First-principles data

1. Sr<sub>2</sub>MnGe<sub>2</sub>O<sub>6</sub>N (P-42<sub>1</sub>m), double counting: following, kelvin: 600: PBEsol+DMFT at 600 K, paramagnetic paramagnet's gap by DMFT 2.1 eV, paramagnet's largest lasting local moment along one axis by DMFT 3.9 μB, largest instantaneous local moment along one axis by DMFT 3.93 μB
2. CoNiSi (P6<sub>3</sub>/mmc), double counting: fixed, kelvin: 600: PBEsol+DMFT at 600 K with a fixed double counting, paramagnetic paramagnet's gap by DMFT 0.0 eV, mass enhancement by DMFT 1.6, electronic heat capacity coefficient γ by DMFT, per formula unit 11.1 mJ/(mol K²), paramagnet's largest lasting local moment along one axis by DMFT 0.3 μB, largest instantaneous local moment along one axis by DMFT 1.43 μB